HSE06+BSE gives O$_{4}$ScY in Cm a binding energy of the lowest direct exciton of 1.319 eV, an energy of the lowest bright exciton of 4.136 eV and a refractive index at 589 nm with excitons of 2.143.

HSE06+BSE gives BBe$_{2}$F$_{2}$FrO$_{3}$ in R32 (under biaxial strain of +2% in the (0001) plane) a binding energy of the lowest direct exciton of 0.988 eV and a refractive index at 589 nm with excitons of 1.593.

HSE06+BSE predicts that LiN$_{3}$ in R$\bar{3}$m has a binding energy of the lowest direct exciton of 3.367 eV.

HSE06+BSE predicts that ClO$_{3}$Rb in P2$_{1}$/m (in the unit cell of KO$_{3}$Cl) has a binding energy of the lowest direct exciton of 3.344 eV, an energy of the lowest bright exciton of 4.798 eV and a refractive index at 589 nm with excitons of 1.650. As measured, unstrained ClO3Rb (R3m) has a refractive index of 1.572 (at 589 nm, in the basal plane).

HSE06+BSE predicts that BaO$_{8}$V$_{2}$Zr in P$\bar{3}$m1 has a binding energy of the lowest direct exciton of 1.162 eV, an energy of the lowest bright exciton of 3.598 eV and a refractive index at 589 nm with excitons of 2.063.

HSE06+BSE gives Ba$_{2}$CsIO$_{6}$ in R3 a binding energy of the lowest direct exciton of 1.476 eV and a refractive index at 589 nm with excitons of 1.876.

HSE06+BSE gives scheelite O$_{4}$SrW a binding energy of the lowest direct exciton of 1.806 eV, an energy of the lowest bright exciton of 4.486 eV and a refractive index at 589 nm with excitons of 1.954. Experiment gives it a refractive index of 1.9157 (scheelite, single crystal, at 435.8 nm, along c, minimum deviation prism).

HSE06+BSE predicts that BiO$_{4}$P in Cmcm has a binding energy of the lowest direct exciton of 0.536 eV, an energy of the lowest bright exciton of 4.922 eV and a refractive index at 589 nm with excitons of 2.135.

HSE06+BSE gives BiF$_{6}$NO$_{2}$ in Cmmm a binding energy of the lowest direct exciton of 3.329 eV and an energy of the lowest bright exciton of 2.751 eV.

HSE06+BSE predicts that HfO$_{4}$Sn in I$\bar{4}$m2 has a binding energy of the lowest direct exciton of 0.435 eV, an energy of the lowest bright exciton of 4.750 eV and a refractive index at 589 nm with excitons of 2.041.

HSE06+BSE predicts that Ca$_{2}$LaO$_{6}$Ta in R$\bar{3}$ (under biaxial strain of -0.8% in the (0001) plane) (remark: doubtful) has a binding energy of the lowest direct exciton of 0.975 eV, an energy of the lowest bright exciton of 4.769 eV and a refractive index at 589 nm with excitons of 2.150.

G0W0+BSE predicts that CsF$_{3}$Sr in R3c (in the unit cell of CsBaF$_{3}$) has a binding energy of the lowest direct exciton of 1.612 eV, an energy of the lowest bright exciton of 7.476 eV and a refractive index at 589 nm with excitons of 1.488.